DFT results

[r²SCAN] GaAlAs2 (P-4m2) with a substitutional Zn concentration of 6.8×10²⁰/cm³ (6.25% of Al lattice sites), atomically ordered alloy, neutral dopants on a regular lattice, r2SCAN cell of the dopant-free crystal, SOC off (remark: not checked against measurements): root-mean-square matrix element for hole scattering by dopants, multiplied by the cell volume, at wavevector transfer 0.55 Å⁻¹ and 0.21 eV from the band edge = 2 eV Å³
[LAK on r2SCAN geometries] InAs (F-43m) with Sn on 3.12% of the As sites (5.6×10²⁰ cm⁻³), periodic array of neutral dopants, at the undoped r2SCAN+rVV10 lattice, no spin-orbit coupling (remark: not checked against measurements): root-mean-square matrix element for hole scattering by dopants, multiplied by the cell volume, at wavevector transfer 0.52 Å⁻¹ and 0.24 eV from the band edge = 180 eV Å³
[HSE06 on r2SCAN geometries] GaAlAs2:Cd (P-4m2, 12.5% of Al sites, [Cd] = 1.4×10²¹ cm⁻³), atomically ordered alloy, neutral dopants on a regular lattice, r2SCAN cell of the dopant-free crystal, SOC off (remark: not checked against measurements): root-mean-square matrix element for hole scattering by dopants, multiplied by the cell volume, at wavevector transfer 0.78 Å⁻¹ and 0.23 eV from the band edge = 120 eV Å³
[r²SCAN] GaAs (space group F-43m) doped with 6.9×10²⁰ cm⁻³ Mn occupying 3.12% of the Ga sublattice, neutral impurities periodically arranged on sites of -43m symmetry, undoped crystal's r2SCAN cell dimensions, no spin-orbit interaction (remark: not checked against measurements): root-mean-square matrix element for hole scattering by dopants, multiplied by the cell volume, at wavevector transfer 0.55 Å⁻¹ and 0.27 eV from the band edge = 110 eV Å³
[r²SCAN] ZnTe (space group F-43m) doped with 5.6×10²⁰ cm⁻³ P occupying 3.12% of the Te sublattice, periodically arranged neutral impurities, cell dimensions from r2SCAN+rVV10 for the undoped crystal, no spin-orbit interaction (remark: not checked against measurements): root-mean-square matrix element for hole scattering by dopants, multiplied by the cell volume, at wavevector transfer 0.52 Å⁻¹ and 0.21 eV from the band edge = 31 eV Å³
[TASK on r2SCAN geometries] Si3Ge (P-4m2) with a substitutional Be concentration of 7.5×10²⁰/cm³ (6.25% of Ge lattice sites), atomically ordered alloy, neutral dopants on a regular lattice, r2SCAN cell of the dopant-free crystal, SOC off (remark: not checked against measurements): root-mean-square matrix element for hole scattering by dopants, multiplied by the cell volume, at wavevector transfer 0.57 Å⁻¹ and 0.32 eV from the band edge = 120 eV Å³
[TASK on r2SCAN geometries] Si3Ge:Tl (P-4m2, 12.5% of Ge sites, [Tl] = 1.5×10²¹ cm⁻³), atomically ordered alloy, neutral dopants on a regular lattice, r2SCAN cell of the dopant-free crystal, SOC off (remark: not checked against measurements): root-mean-square matrix element for hole scattering by dopants, multiplied by the cell volume, at wavevector transfer 0.81 Å⁻¹ and 0.34 eV from the band edge = 180 eV Å³
[TASK on r2SCAN geometries] 4H-SiC (space group P6₃mc) in which Tl replaces 2.78% of the C atoms (1.3×10²¹ cm⁻³), neutral dopant in a periodic supercell, hexagonal site with 4 Si neighbors, undoped r2SCAN lattice parameters, 3m site symmetry, without SOC (remark: not checked against measurements; another form is close in energy, and other methods may prefer it): root-mean-square matrix element for hole scattering by dopants, multiplied by the cell volume, at wavevector transfer 0.79 Å⁻¹ and 0.27 eV from the band edge = 86 eV Å³